crystal	symmetry	system	measured	method	result
Cs2NaInBr2Cl4	I4/mmm, No. 139	-	-	r2SCAN	density 3.731 g/cm³; mean distance to the nearest neighbour 2.832 Å; lattice constant a 7.512 Å; lattice constant c 11.12 Å; mean distance from Cl to its 2 nearest neighbours 2.656 Å; mean distance from Br to its 2 nearest neighbours 2.781 Å
MgTi2Rh3	P4/mmm, No. 123	-	-	optB88-vdW	density of states within about 0.2 eV of the Fermi level 0.785 states/eV per atom
TiMoCu6	P4/mmm, No. 123	-	-	PET-OMat-S (machine-learned potential)	lowest optical phonon at the zone centre (negative if imaginary) -75.21 cm⁻¹
KLiIn2Se4	I-4, No. 82	-	-	r2SCAN	formation energy -1.01 eV/atom
zinc-blende ZnSe	-	-3% uniaxial strain along [001]	unstrained ZnSe (F-43m): band gap = 2.8 eV (0 K)	evGW0@PBEsol	calculated smallest direct gap 2.454 eV
WVSe3Te	P3m1	-	-	PBEsol+DMFT	calculated band gap 0.00 eV
B4P2AsSb	P-4m2	-4.5% uniaxial strain along [001]	-	GFN1-xTB (tight binding)	energy relative to the unstrained cell 18.75 meV/atom; uniaxial stress, positive in tension -9.755 GPa
V3N	P6322	-	-	PBEsol	volume 11.2 Å³/atom